- tetragonal Ti₅Mn₄Fe (P4/mmm), (0 0 1) face, terminated by Mn over Ti, Mn, Ti, Mn and Ti and, on the other side, terminated by Ti over Mn, Ti and Fe: r2SCAN meta-GGA mean surface energy γ 1.69 J/m², tensile surface stress averaged over both faces and all in-plane directions 2.4 N/m
- tetragonal Co₄Ga (I4/m), (1 1 0) face, terminated by Co over Co, Co and Co and, on the other side, terminated by Ga over Co: r2SCAN meta-GGA mean surface energy γ 2.16 J/m², tensile surface stress averaged over both faces and all in-plane directions 2.2 N/m
- La3Ni2O6 (I4/mmm), (001) surface, ending in NiO2 over La and, on the other side, ending in La over 2 O: r2SCAN meta-GGA mean surface energy γ 1.81 J/m², tensile surface stress averaged over both faces and all in-plane directions -0.6 N/m
- rhombohedral Sr₃MoO₆ (R3̄), (112̄0) face, terminated by SrO (out of SrO₂) over SrO₂, 2 O, 2 Mo, 2 O, SrO₂, SrO₂ and 2 Sr and, on the other side, terminated by O (out of SrO₂) over 2 Sr: r2SCAN meta-GGA mean surface energy γ 0.80 J/m², energy of occupied surface states above the valence band maximum 0.39 eV, tensile surface stress averaged over both faces and all in-plane directions 0.4 N/m